Q: What does rev-vdW-DF2 give for an ordered monolayer of the amine C10H6F17N (R-NH2 → RNH2*, R = 1H,1H,2H,2H-perfluorodecyl) on HfO2(001) (monoclinic, clean surface) (2.53 molecules per square nanometre, with 2 in the computational cell) (remark: not checked against measurements; includes a rearrangement of the surface)?
A: The ΔE_rxn per molecule (vs uncoated surface + gas, negative if favourable) is -2.40 eV and the reaction energy per unit area relative to the uncoated surface and gas-phase molecules (negative = favorable) is -6.1 eV/nm².

Q: What does BEEF-vdW on rev-vdW-DF2 geometries give for an ordered monolayer of the silanetriol C18H40O3Si (O-H* + R-Si(OH)3 → O-Si(OH)2R* + H2O, R = octadecyl) on α-Al2O3(0001) (hydroxylated, 15.3 μ-OH/nm²) (5.11 molecules per square nanometre, with 1 in the computational cell) (remark: not checked against measurements; the silanes aren't cross-linked)?
A: The ΔE_rxn per molecule (vs uncoated surface + gas, negative if favourable) is -0.31 eV.

Q: What does BEEF-vdW on rev-vdW-DF2 geometries give for an ordered monolayer of the phosphonic acid C4H11O3P (R-PO(OH)2 → RPO3* + H2, R = butyl) on clean copper (111) surface (5.21 molecules per square nanometre, with 2 in the computational cell) (remark: not checked against measurements; includes a rearrangement of the surface; without spin, though the layer may be magnetic)?
A: The ΔE_rxn per molecule (vs uncoated surface + gas, negative if favourable) is 0.01 eV.

Q: What does r2SCAN+rVV10 on rev-vdW-DF2 geometries give for an ordered monolayer of the phosphonic acid C8H19O3P (R-PO(OH)2 → RPO3H* + H*, R = octyl, H* on a surface anion) on bare rutile TiO2(110) (2.61 molecules per square nanometre, with 1 in the computational cell) (remark: not checked against measurements; sensitive to the slab's thickness)?
A: The ΔE_rxn per molecule (vs uncoated surface + gas, negative if favourable) is -3.44 eV.

Q: What does rev-vdW-DF2 give for an ordered monolayer of the carboxylic acid C13H26O2 (R-COOH → RCOO* + H*, R = dodecyl, H* on a surface anion) on bare (111) surface of Cu2O (3.23 molecules per square nanometre, with 1 in the computational cell) (remark: not checked against measurements; a non-stoichiometric surface may be more stable; protons moved, so the layer isn't quite the equation's product; includes a rearrangement of the surface)?
A: The ΔE_rxn per molecule (vs uncoated surface + gas, negative if favourable) is -2.41 eV and the reaction energy per unit area relative to the uncoated surface and gas-phase molecules (negative = favorable) is -7.8 eV/nm².

Task: estimate the rev-vdW-DF2 result for an ordered monolayer of the phosphonic acid C10H6F17O3P (R-PO(OH)2 → RPO3* + H2, R = 1H,1H,2H,2H-perfluorodecyl) on clean molybdenum (110) surface (2.86 molecules per square nanometre, with 1 in the computational cell) (remark: not checked against measurements).
Answer: ΔE_rxn per molecule (vs uncoated surface + gas, negative if favourable) -3.88 eV, reaction energy per unit area relative to the uncoated surface and gas-phase molecules (negative = favorable) -11.1 eV/nm² and work function Φ of the uncoated substrate 4.85 eV

Task: estimate the r2SCAN+rVV10 on rev-vdW-DF2 geometries result for an ordered monolayer of the phosphonic acid C12H27O3P (R-PO(OH)2 → RPO3* + H2, R = dodecyl) on bare W(110) (4.04 molecules per nm², 2 per cell) (remark: not checked against measurements).
Answer: ΔE_rxn per molecule (vs uncoated surface + gas, negative if favourable) -4.50 eV and work function Φ of the uncoated substrate 5.02 eV